Computed values

## the product complex of the gas-phase ligand exchange HfF4 + Al(C2H5)3 → Hf(C2H5)F3 + Al(C2H5)2F, singlet
ωB97X-D3(BJ) results
Hf-F distance (bond that the reaction breaks): 2.14 Å
Hf-F Mayer bond order (bond that the reaction breaks): 0.43
Al-C distance (bond that the reaction breaks): 4.37 Å
Al-C Mayer bond order (bond that the reaction breaks): 0.00
Hf-C distance (bond that the reaction forms): 2.19 Å
Hf-C Mayer bond order (bond that the reaction forms): 1.04

## gaseous HfFCl, name: chlorofluorohafnium
ωB97X-D3(BJ) results
Hf-F distance: 1.897 Å
Hf-Cl distance: 2.325 Å
Cl-Hf-F angle: 141 degrees

## the gas-phase abstraction HfF4 + SiH3 → HfF3 + SiH3F
ωB97X-D3(BJ) results
Hf-F distance (reacting bond in the first reactant): 1.90 Å
Hf-F Mayer bond order (reacting bond in the first reactant): 0.98
Hirshfeld charge on the Hf in the first reactant: 1.07 e

## gaseous HfF2, name: hafnium difluoride
ωB97X-D3(BJ) results
Hf-F distance (center to ligand): 1.890 Å
F-Hf-F angle: 129 degrees

## gaseous HfF(OH)3
PBE0-D3(BJ) results
Hf-F distance (centre to ligand): 1.912 Å
Hf-O distance (centre to ligand): 1.916 Å
intrinsic atomic orbital charge on the central Hf: 1.73 e
Bader charge on the central Hf: 2.75 e

## intermediate species in the vapor-phase ligand exchange of HfF₄ with AlCl₃ producing HfClF₃ and AlCl₂F, singlet, with both the old and the new bonds
ωB97X-D3(BJ) results
Hf-F distance (bond that the reaction breaks): 2.16 Å
Hf-F Mayer bond order (bond that the reaction breaks): 0.39
Al-Cl distance (bond that the reaction breaks): 2.26 Å
Al-Cl Mayer bond order (bond that the reaction breaks): 0.69
Hf-Cl distance (bond that the reaction forms): 2.55 Å
Hf-Cl Mayer bond order (bond that the reaction forms): 0.57

## ligand-exchange intermediate for HfF$_4$(g) + AlH$_3$(g) → HfHF$_3$(g) + AlH$_2$F(g), singlet, both breaking and forming bonds present
ωB97X-D3(BJ) results
Hf-F distance (bond that the reaction breaks): 2.09 Å
Hf-F Mayer bond order (bond that the reaction breaks): 0.50
Al-H distance (bond that the reaction breaks): 1.69 Å
Al-H Mayer bond order (bond that the reaction breaks): 0.53
Hf-H distance (bond that the reaction forms): 2.07 Å
Hf-H Mayer bond order (bond that the reaction forms): 0.41

## gaseous HfF4(NH3)
PBE0-D3(BJ) results
Hf-F distance (centre to ligand): 1.911 Å
Hf-N distance (centre to ligand): 2.424 Å
intrinsic atomic orbital charge on the central Hf: 1.91 e
Bader charge on the central Hf: 2.82 e

## the product complex of the gas-phase abstraction HfF4 + H → HfF3 + HF, doublet
ωB97X-D3(BJ) results
Hf-F distance (bond that the reaction breaks): 2.43 Å
Hf-F Mayer bond order (bond that the reaction breaks): 0.22
H-F distance (bond that the reaction forms): 0.95 Å
H-F Mayer bond order (bond that the reaction forms): 0.87

## HfF$_4$ + SiH$_2$Cl$_2$ → HfHF$_3$ + SiHCl$_2$F ligand-exchange transition state in the gas phase, step 1 of the 2-step path with 2S+1 = 1
ωB97X-D3(BJ) results
Hf-F distance (bond that the reaction breaks): 2.21 Å
Hf-F Mayer bond order (bond that the reaction breaks): 0.34
Si-H distance (bond that the reaction breaks): 1.61 Å
Si-H Mayer bond order (bond that the reaction breaks): 0.62
Hf-H distance (bond that the reaction forms): 2.08 Å
Hf-H Mayer bond order (bond that the reaction forms): 0.31

## gaseous HfF4(NHMe2)
PBE0-D3(BJ) results
Hf-F distance (centre to ligand): 1.912 Å
Hf-N distance (centre to ligand): 2.413 Å
intrinsic atomic orbital charge on the central Hf: 1.90 e
Bader charge on the central Hf: 2.82 e

## gaseous HfF2(NH3), name: amminedifluorohafnium
ωB97X-D3(BJ) results
Hf-F distance (center to ligand): 1.911 Å
Hf-N distance: 2.367 Å
F-Hf-F angle: 116 degrees
smallest F-Hf-N angle: 81 degrees
largest F-Hf-N angle: 163 degrees

## gaseous HfF2(OH)2, name: difluorodihydroxohafnium
ωB97X-D3(BJ) results
Hf-F distance (center to ligand): 1.921 Å
Hf-O distance (center to ligand): 1.917 Å
F-Hf-F angle: 108 degrees
F-Hf-O angle: 109 degrees
O-Hf-O angle: 112 degrees

## gaseous HfF2Cl⁺, singlet, cation of: chlorodifluorohafnium
ωB97X-D3(BJ) results
Hf-F distance (center to ligand): 1.847 Å
Hf-Cl distance: 2.256 Å
Cl-Hf-F angle: 111 degrees
F-Hf-F angle: 110 degrees

## product complex for the gas-phase ligand-exchange reaction HfF$_4$ + Al(CH$_3$)$_3$ → Hf(CH$_3$)F$_3$ + Al(CH$_3$)$_2$F, spin singlet
ωB97X-D3(BJ) results
Hf-F distance (bond that the reaction breaks): 2.13 Å
Hf-F Mayer bond order (bond that the reaction breaks): 0.45
Al-C distance (bond that the reaction breaks): 4.17 Å
Al-C Mayer bond order (bond that the reaction breaks): 0.00
Hf-C distance (bond that the reaction forms): 2.19 Å
Hf-C Mayer bond order (bond that the reaction forms): 1.10

## gaseous HfF2(NMe2)2⁻, doublet, anion of: bis(dimethylamido)difluorohafnium
ωB97X-D3(BJ) results
remark: the ion is at best metastable
Hf-F distance (center to ligand): 1.992 Å
Hf-N distance (center to ligand): 2.109 Å
F-Hf-F angle: 176 degrees
F-Hf-N angle: 91 degrees
N-Hf-N angle: 131 degrees